{"formula": "amorphous SiO2 with 4.1 OH per nm²", "case": "etch step (*O)2Si(OH)2 + HF(g) → (*O)2SiF(OH) + H2O(g) (HF replacing OH, with a neighbouring group of the surface as the proton's relay), at a site where one Si atom starts bonded to O at 1.60, O at 1.63, O at 1.64, O at 1.64 Å, 1.45 nm² cell", "xc": "transition-state theory on RPBE//r²SCAN+rVV10", "remark": "r2SCAN+rVV10 missed its lab check on barriers; one patch of a glass that a learned potential made; one site of one small amorphous model; the surface is metastable, as it has a lower form", "lg(r/s⁻¹) per free surface site at 250 °C, starting from the gas at a pressure of 1 Torr": -3.7, "lg(r/s⁻¹) per free surface site at 600 °C, starting from the gas at a pressure of 1 Torr": -1.6, "base-10 logarithm of the forward rate constant in s⁻¹ at 25 °C, with the adsorbed state as the initial state": -5.1, "base-10 logarithm of the forward rate constant in s⁻¹ at 250 °C, with the adsorbed state as the initial state": 1.9, "base-10 logarithm of the forward rate constant in s⁻¹ at 600 °C, with the adsorbed state as the initial state": 5.5}